Simulation summary

formula  functional  remark  result
80.2SiO₂–10.2B₂O₃–9.6Al₂O₃ glass (mol%)  r2SCAN+rVV10  a learned potential made the glass  density 2.222 g/cm³; Young's modulus 62.3 GPa; mean coordination of the cations 3.86; mean bond length 1.609 Å; formation energy -2.91 eV/atom
amorphous Zn73W20Si7 oxide  r2SCAN with HSE06's shift  a learned potential made the glass  refractive index at 633 nm 1.963
amorphous Ge36Si19S45  r2SCAN+D3  a learned potential made the glass  formation energy -0.240 eV/atom
66.3ZnO–20.5Ga₂O₃–13.3WO₃ glass (mol%)  r2SCAN with HSE06's shift  a learned potential made the glass  calculated Tauc gap 3.48 eV; refractive index at 633 nm 1.981
63GeO₂–37PbO glass (mol%)  r²SCAN  a learned potential made the glass  static dielectric constant 11.8
65.3SiO₂–27.3Al₂O₃–7.4Y₂O₃ glass (mol%)  HSE  a learned potential made the glass  calculated gap with tail states 5.67 eV
As₂₆Se₄₁S₃₃ glass  r2SCAN+rVV10  a learned potential made the glass  density 3.675 g/cm³; Young's modulus 14.2 GPa; mean coordination 2.26; mean bond length 2.324 Å; formation energy 0.00990 eV/atom
Si₅Se₅₈S₃₇ glass  r2SCAN with HSE06's shift  a learned potential made the glass  refractive index at 1550 nm 2.342
SiO₀.₆₅₁N₀.₈₉₉ glass  r²SCAN  a learned potential made the glass  static dielectric constant 6.83
57.4Al₂O₃–16.5B₂O₃–26.1ZrO₂ glass (mol%)  r²SCAN  a learned potential made the glass  static dielectric constant 9.67
Hf₀.₈₈Ba₀.₁₂O₀.₉₂N₀.₆₄ glass  r2SCAN with HSE06's shift  a learned potential made the glass  calculated Tauc gap 3.33 eV; refractive index at 633 nm 2.354
amorphous La60Hf40 oxynitride with 30% N  r²SCAN  a learned potential made the glass  static dielectric constant 24.9
52.3B₂O₃–34.6La₂O₃–13.1SiO₂ glass (mol%)  r²SCAN  a learned potential made the glass  static dielectric constant 11.7
amorphous Ge35S39Se26  r2SCAN+rVV10  a learned potential made the glass  density 3.390 g/cm³; Young's modulus 18.7 GPa; mean coordination 2.67; mean bond length 2.296 Å; formation energy -0.249 eV/atom
amorphous B37Si32Y31 oxynitride with 50% N  r²SCAN  a learned potential made the glass  static dielectric constant 10.7
Ge₅₀Sn₁₅Sb₅Te₃₀ glass  r2SCAN+rVV10  a learned potential made the glass  density 5.705 g/cm³; Young's modulus 43.9 GPa; mean coordination 3.41; mean bond length 2.687 Å; formation energy 0.0543 eV/atom
65ZnO–20WO₃–15GeO₂ glass (mol%)  r2SCAN+rVV10  a learned potential made the glass  density 5.755 g/cm³; Young's modulus 64.0 GPa; mean coordination of the cations 4.51; mean bond length 1.925 Å; formation energy -1.83 eV/atom
As₅₀Sn₁₅Te₃₅ glass  r2SCAN with HSE06's shift  a learned potential made the glass  refractive index at 1550 nm 4.717
83.7SiO₂–16.3B₂O₃ glass (mol%)  r²SCAN  a learned potential made the glass  static dielectric constant 3.75
amorphous Ge50Ga20S30  r²SCAN  a learned potential made the glass  static dielectric constant 18.5
Zr₅₃Si₃₃Nb₁₄ glass  r²SCAN  a learned potential made the glass  density 6.061 g/cm³; mean coordination 11.9; mean bond length 3.022 Å; formation energy -0.492 eV/atom
Si₀.₇₉Al₀.₂₁O₁.₁₁₁N₀.₅₂₃ glass  r2SCAN with HSE06's shift  a learned potential made the glass  calculated Tauc gap 5.51 eV; refractive index at 633 nm 1.703
amorphous Si69Y31 oxynitride with 50% N  r2SCAN+rVV10  a learned potential made the glass  density 3.680 g/cm³; Young's modulus 136 GPa; mean coordination of the cations 4.80; mean bond length 1.992 Å; formation energy -2.26 eV/atom
Ge₂₁Se₇₉ glass  r2SCAN with HSE06's shift  a learned potential made the glass  refractive index at 1550 nm 2.457